First-principles data

1. In$_{5}$P$_{2}$As$_{2}$Sb (Cm), tin incorporated on the indium sublattice ($\mathrm{Sn_{In}}$) (next to 2 As and 2 P), sublattice concentration 1/15: DFT (LDA) (remark: doubtful: it includes the strain energy of another functional's geometry) energy of substitution 0.98 eV
2. Ca$_{3}$Bi$_{3}$As$_{2}$PSe$_{3}$ (Cm): DFT-PBEsol (remark: doubtful) mean clamped-ion dielectric constant 15.00, static refractive index n(0) averaged over directions 3.873
3. MgHgTe$_{2}$ (I$\bar{4}$2d), (110)-oriented surface, thickness t = 13.7 Å: rVV10 electron affinity 4.23 eV
4. In3SbTe2 (Immm): DFT (LDA) (remark: doubtful: it includes the strain energy of another functional's geometry) formation energy per atom -0.24 eV/atom
5. rhombohedral BiFeAl2O6 (#146), neutral Va_O (3-fold site), 40-atom cell, from the pure elements: r²SCAN+rVV10 (remark: not the ground state; doubtful: a label or description may not fit the structure that was computed) E$_{form}$ 3.88 eV
6. AuCoS$_{2}$ (R$\bar{3}$m): hybrid DFT (HSE06) theoretical band gap 1.25 eV
7. Cs$_{2}$SnBr$_{4}$I$_{2}$ (I4/mmm), (100)-oriented surface, thickness t = 4.0 Å: HISS IP 7.27 eV
8. Cu$_{2}$Co$_{8}$Ni (C2/m): DFT (r2SCAN) near-Fermi-level density of states (DOS, window half-width ≈ 0.4 eV) 0.748 states/eV per atom, near-E$_{F}$ spin polarization -64.39 %, maximum site-projected spin moment 1.958 μ_B
9. Au$_{7}$CuSn$_{8}$ (P$\bar{3}$m1), neutral gold vacancy ($\mathrm{V_{Au}}$) (site 2 of 4), 48-atom supercell: DFT (r2SCAN) near-Fermi-level density of states (DOS, window half-width ≈ 0.4 eV) 0.344 states/eV per atom
10. HfNb$_{7}$C$_{6}$Si$_{2}$ (P3m1): DFT (LDA) near-Fermi-level density of states (DOS, window half-width ≈ 0.4 eV) 0.405 states/eV per atom
11. VFeIrRh (I$\bar{4}$m2), neutral iron-on-rhodium antisite defect ($\mathrm{Fe_{Rh}}$), 32-atom supercell: DFT (r2SCAN) (remark: doubtful) near-Fermi-level density of states (DOS, window half-width ≈ 0.4 eV) 0.756 states/eV per atom, near-E$_{F}$ spin polarization -3.91 %, net μ$_{spin}$ per cell 2.061 μ_B, maximum site-projected spin moment 3.161 μ_B
12. Sn$_{5}$BiSb$_{4}$ (I4/mmm): r²SCAN+D3(BJ) near-Fermi-level density of states (DOS, window half-width ≈ 0.2 eV) 0.507 states/eV per atom